Calculations on one triplet O2 molecule in non-crystalline Al₃O₃N with rev-vdW-DF2 on r2SCAN+rVV10 geometries (remark: not checked against measurements; a learned potential made the glass; the search can miss sites where the gas takes an electron or reacts; for the intact gas, which may also react with the glass; may be too low, as a cell with no path isn't counted; in some cells the gas reacts beyond the saddle, or the gas is partly an ion, which semilocal DFT favours, or some of the gas's spin passes to the glass, or the barrier is only a lower bound for its path, or a lower path may be missing) yield an energy barrier for permeation from the gas phase to the highest saddle point on the most favourable path through the glass, median across 4 simulation cells of 4.41 eV.
Calculations on one Kr atom in amorphous LaAlO3 (at one cell's bottleneck, in a ring of 5 Al and 5 O atoms, centred 1.62 Å from the nearest atom of the undisturbed glass, closest contact Kr to O 2.56 Å) with r2SCAN+rVV10 (remark: not checked against measurements; a learned potential made the glass; bonds of the glass change; a lower path may be missing) yield an Ea for permeation (highest transition state on the easiest route through the glass vs. the free gas) of 4.43 eV and a change in the permeation barrier due to zero-point motion of 0.03 eV.
With PBE0-D3(BJ) on r2SCAN+rVV10 geometries, we obtain for one triplet O2 molecule in amorphous MgSiO3 (at one cell's bottleneck, in a ring of 2 Mg, 4 Si and 6 O atoms, centred 1.97 Å from the nearest atom of the undisturbed glass, closest contact O to O 2.25 Å) (remark: not checked against measurements; a learned potential made the glass; bonds of the glass change; the search can miss sites where the gas takes an electron or reacts; a lower path may be missing) an Ea for permeation (highest transition state on the easiest route through the glass vs. the free gas) of 2.91 eV and a diffusion energy barrier ΔE_diff (top of the easiest pathway through the glass, with the lowest-energy site as zero) of 2.43 eV.
With r2SCAN on r2SCAN+rVV10 geometries, we obtain for one Ne atom in non-crystalline La₂Si₂O₇ (at one cell's bottleneck, in a ring of 2 La, 3 Si and 5 O atoms, centred 0.88 Å from the nearest atom of the undisturbed glass, closest contact Ne to Si 2.48 Å) (remark: not checked against measurements; a learned potential made the glass; bonds of the glass change) an Ea for permeation (highest transition state on the easiest route through the glass vs. the free gas) of 1.46 eV and a diffusion energy barrier ΔE_diff (top of the easiest pathway through the glass, with the lowest-energy site as zero) of 1.45 eV.